DFT results

Crystal & System & Method & Remark & Result \\
\hline
the reaction Mo(C6H6)(CO)3* → Mo(cyclo[CCHCHCHCHCH])(CO)3* + H* on Mo(110) precovered with 9.1 NH per nm² & 1.75 nm² cell & optB88-vdW//rev-vdW-DF2 & the same calculation in rev-vdW-DF2 missed its lab check on clean surfaces' barriers; the barrier may be too high, as the path starts above the reactants' lowest state; counts from the reactant's rearranged layer; the top may be too high, as its layer is in a higher form than the reactant's & transition-state energy relative to the gas-phase reactant -1.99 eV \\
the reaction CH3CH2I* → CH3CHI* + H* on Ir(111) precovered with 7.8 CO per nm² & 1.03 nm² cell & r²SCAN+rVV10//rev-vdW-DF2 & the same calculation in rev-vdW-DF2 missed its lab check on clean surfaces' barriers; the barrier may be too high, as the path starts above the reactants' lowest state; the layer rearranges into a higher form than its reference, and a lower one may exist & transition-state energy relative to the gas-phase reactant 0.44 eV; change in transition-state energy from the clean surface, with both energies relative to the gas 1.08 eV \\
reaction Ru(CH2CHCHCH2)(PhEt)* → Ru(PhEt)* + CH2CHCHCH2* on Ru(0001) precovered with 7.5 O per nm² & 1.59 nm² cell, PhEt: ethylbenzene & rev-vdW-DF2 & this method missed its lab check on clean surfaces' barriers; the barrier may be far too high, as the path may not begin at the reactant's lowest pose; DFT didn't follow the whole path; the saddle is mainly another motion than the bond's breaking & transition-state energy relative to the gas-phase reactant -0.08 eV; change in transition-state energy from the clean surface, with both energies relative to the gas 2.79 eV \\
reaction AlH3(N(CH3)3)* → AlH2(N(CH3)3)* + H* on Rh(111) precovered with 1.3 hfac per nm² & 1.57 nm² cell, hfac: hexafluoroacetylacetonate & RPBE//rev-vdW-DF2 & - & transition-state energy relative to the gas-phase reactant -3.20 eV \\
H-elimination step cyclo[CH2CH2CH2CH2CH2]* → cyclo[CH2CH2CH2CH2CH]* + H* on a RuAl(110) slab with Al/Ru termination & - & RPBE//rev-vdW-DF2 & - & transition-state energy relative to the gas-phase reactant 1.07 eV \\